First-principles data

GGA-PBE run on indium antimonide, thin (110)-oriented layer, ≈9 Å thick, Sb → N substitution at the outermost Sb sites finished: mean distance to the nearest neighbour = 2.407 Å, height between the outermost atoms = 5.461 Å, distance from a replaced site to the nearest atom of the rest of the film = 2.128 Å
GGA-PBE run on vanadium dioxide, thin (100)-oriented layer, ≈9 Å thick, O → S substitution at the outermost O sites finished: mean distance to the nearest neighbour = 1.923 Å, height between the outermost atoms = 9.992 Å, distance from a replaced site to the nearest atom of the rest of the film = 2.268 Å
LDA run on Mo1 Pt1, thin (001)-oriented layer, ~10 Å thick ({10-10} of the parent hexagonal lattice), outermost Pt replaced by Ge finished: mean distance to the nearest neighbour = 2.706 Å, height between the outermost atoms = 7.933 Å, distance from a replaced site to the nearest atom of the rest of the film = 2.704 Å
GGA-PBE run on ordered Mg0.2Zn0.8Te (space group R3m), (11-20) facet, 8.8-Å-thick slab finished: mean distance to the nearest neighbour = 2.645 Å, distance between the film's outermost nuclei = 7.436 Å, shortest distance between two atoms = 2.615 Å
GGA-PBEsol run on ordered In0.5Al0.5As0.5Sb0.5 (space group P3m1), (11-20) facet, 8.7-Å-thick slab finished: mean distance to the nearest neighbour = 2.540 Å, distance between the film's outermost nuclei = 7.135 Å, shortest distance between two atoms = 2.417 Å
GGA-PBEsol run on fcc ruthenium, (111) facet, 19.6-Å-thick slab finished: mean distance to the nearest neighbour = 2.628 Å, distance between the film's outermost nuclei = 17.26 Å, shortest distance between two atoms = 2.585 Å
PBE+D3(BJ) run on O4 Pb1 Sn3 (space group P4mm), two-dimensional structure, layer count 1 finished: mean distance to the nearest neighbour = 2.244 Å, height between the outermost atoms = 2.470 Å, lattice constant a = 5.458 Å
GGA-PBE run on Al1 B3 N4 (space group P3m1), (11-20) facet, 4.1-Å-thick slab finished: mean distance to the nearest neighbour = 1.527 Å, distance between the film's outermost nuclei = 3.167 Å, shortest distance between two atoms = 1.424 Å
GGA-PBEsol run on ordered Mg0.5Zn0.5S0.5Se0.5 (space group R3m), (11-20) facet, 10.0-Å-thick slab finished: mean distance to the nearest neighbour = 2.370 Å, distance between the film's outermost nuclei = 8.745 Å, shortest distance between two atoms = 2.239 Å
GGA-PBEsol run on ordered Sn0.5Ge0.5O2 (space group P-42_1m), (100) facet, 4.6-Å-thick slab finished: mean distance to the nearest neighbour = 1.810 Å, distance between the film's outermost nuclei = 4.501 Å, shortest distance between two atoms = 1.740 Å
GGA-PBEsol run on CeAgSb2 (space group P4/nmm), (100) surface, 8.7 Å film finished: mean distance to the nearest neighbour = 2.924 Å, distance between the film's outermost nuclei = 6.822 Å, shortest distance between two atoms = 2.706 Å
GGA-PBE run on InGaAlN3 (space group P3m1), (11-20) surface, 9.9 Å film finished: mean distance to the nearest neighbour = 1.928 Å, distance between the film's outermost nuclei = 8.940 Å, shortest distance between two atoms = 1.798 Å
GGA-PBEsol run on anti-CdI2-type Ti2O (space group P-3m1), (11-20) surface, 4.4 Å film finished: mean distance to the nearest neighbour = 1.969 Å, distance between the film's outermost nuclei = 2.779 Å, shortest distance between two atoms = 1.919 Å
GGA-PBE run on geikielite (magnesium titanate), (11-20) facet, 5.1-Å-thick slab finished: mean distance to the nearest neighbour = 1.894 Å, distance between the film's outermost nuclei = 4.228 Å, shortest distance between two atoms = 1.812 Å
LDA run on C3 Nb1 Ta2 (space group P-3m1), (10-10) facet, 10.8-Å-thick slab finished: mean distance to the nearest neighbour = 2.096 Å, distance between the film's outermost nuclei = 9.595 Å, shortest distance between two atoms = 1.994 Å
GGA-PBEsol run on ordered Sc0.75In0.25N (space group C2/m), (010) facet, 4.8-Å-thick slab finished: mean distance to the nearest neighbour = 2.171 Å, distance between the film's outermost nuclei = 3.272 Å, shortest distance between two atoms = 2.071 Å
GGA-PBEsol run on L12 ScIn3, (111) facet, 7.7-Å-thick slab finished: mean distance to the nearest neighbour = 3.080 Å, distance between the film's outermost nuclei = 5.452 Å, shortest distance between two atoms = 3.015 Å
r²SCAN run on CsTlClI (space group P4mm), (110) surface, 6.8 Å film finished: mean distance to the nearest neighbour = 3.117 Å, distance between the film's outermost nuclei = 3.499 Å, shortest distance between two atoms = 2.886 Å
GGA-PBE run on delta-WN (space group P-6m2), (11-20) surface, 10.0 Å film finished: mean distance to the nearest neighbour = 2.156 Å, distance between the film's outermost nuclei = 8.468 Å, shortest distance between two atoms = 2.109 Å
r²SCAN run on zinc-blende aluminum arsenide, (110) facet, 16.1-Å-thick slab finished: mean distance to the nearest neighbour = 2.442 Å, distance between the film's outermost nuclei = 14.48 Å, shortest distance between two atoms = 2.416 Å
GGA-PBEsol run on Cr1 Ge1 Nb1 (space group P-62m), (10-10) facet, 11.6-Å-thick slab (remark: doubtful) finished: mean distance to the nearest neighbour = 2.494 Å, distance between the film's outermost nuclei = 10.03 Å, shortest distance between two atoms = 2.365 Å
GGA-PBE run on Ni1 Re3, thin (0001)-oriented layer, ≈9 Å thick, Ni → Pt substitution at the outermost Ni sites finished: mean distance to the nearest neighbour = 2.610 Å, height between the outermost atoms = 6.773 Å, distance from a replaced site to the nearest atom of the rest of the film = 2.709 Å
GGA-PBEsol run on Pd1 Pt1 Si2 (space group Pmn2_1), (100) facet, 7.1-Å-thick slab finished: mean distance to the nearest neighbour = 2.381 Å, distance between the film's outermost nuclei = 5.247 Å, shortest distance between two atoms = 2.347 Å
GGA-PBEsol run on In2 Pt1 Sr1 (space group Cmcm), (001) facet, 7.9-Å-thick slab finished: mean distance to the nearest neighbour = 2.809 Å, distance between the film's outermost nuclei = 6.796 Å, shortest distance between two atoms = 2.726 Å